RuIr3Si2 in #26 was studied in HSEsol, where its density of states within about 0.4 eV of the Fermi level equals 0.329 states/eV per atom.

Within PBEsol, Ti3CrMn4 in #123 is found to have a lattice constant a of 2.890 Å, a lattice constant c of 11.67 Å, a density of 7.076 g/cm³, a mean distance to the nearest neighbour of 2.484 Å and a mean distance from Cr to its 8 nearest neighbours of 2.442 Å.

The (1 0 0) surface of LaAgO in #129 (slab thickness = 10.0 Å) was studied in MS0 (remark: doubtful: it includes the strain energy of another functional's geometry), where its surface energy equals 0.67 J/m2.

La6CO5 in #12 was studied in v2-sregTM, where its density of states within about 0.4 eV of the Fermi level equals 0.370 states/eV per atom.

Within PBEsol, YHf5N6 in C2/m (remark: without LO-TO splitting) is found to have a highest zone-center phonon of 554 cm-1.

Within r2SCAN+SOC, LuPtAl in #62 is found to have a density of states within about 0.4 eV of the Fermi level of 0.431 states/eV per atom.

TaNb2MoAs4 in #1 was studied in PET-MAD-S 1.6 (machine-learned potential), where its bulk modulus equals 159 GPa.

Cd substituting for Lu (Cd_{Lu}) in zircon-type LuVO4 (1 of 8 replaced) was studied in r2SCAN, where its lattice constant a equals 7.024 Å, its lattice constant c equals 6.237 Å, its mean distance from the doped site to its 8 nearest neighbours equals 2.411 Å and its change in volume per atom equals 0.592 %.

Within r2SCAN, B substituting for N (B_{N}) (next to 1 Mo and 5 W) in ZrW2MoN2 in #99 (6.25% B doping) is found to have a lattice constant a of 3.036 Å, a lattice constant c of 8.443 Å, a mean distance from the doped site to its 6 nearest neighbours of 2.154 Å and a change in volume per atom of 0.490 %.

Within r2SCAN, LaPd4In2 in #139 is found to have a formation energy of -0.76 eV/atom.

Within r2SCAN, Zr substituting for Ca (Zr_{Ca}) in BaSrCa2Pt in #10 (1 of 12 replaced) is found to have a lattice constant a of 5.696 Å, a lattice constant b of 5.790 Å, a lattice constant c of 6.025 Å, a mean distance from the doped site to its 2 nearest neighbours of 2.639 Å and a change in volume per atom of -1.553 %.

A neutral missing O atom (v_{O}) (site 2 of 2) in MgCO3 in #150 (45-site supercell) was studied in r2SCAN, where its calculated widest gap near the Fermi level equals 3.981 eV and its calculated gap between filled and empty levels equals 3.981 eV.

Within vdW-DF, the (1 0 1) surface of CaCoSb2 in #129 (slab thickness = 7.8 Å) is found to have a magnetic moment of 0.29 μB/atom.

Within rev-vdW-DF2, the (110) surface of BaAgAsTe3 in P21/m (3.9 Å film) (remark: doubtful: it includes the strain energy of another functional's geometry) is found to have a surface energy of 0.46 J/m2.

Within rMS-RPBEl, a neutral Ti-on-Al antisite (Ti_{Al}) in TiRu3Al2 in #123 (pure-element reservoirs, 24-atom supercell) (remark: doubtful: it includes the strain energy of another functional's geometry) is found to have a formation energy of -0.46 eV.

Rh substituting for Mo (Rh_{Mo}) in 2H-MoSe2 in #194 (1 of 8 replaced) was studied in rVV10 (remark: doubtful: the moment doesn't fit the electron count, so bands are partly filled on this k-mesh), where its net spin moment of the cell equals 1.603 μB and its largest spin moment on one atom equals 0.489 μB.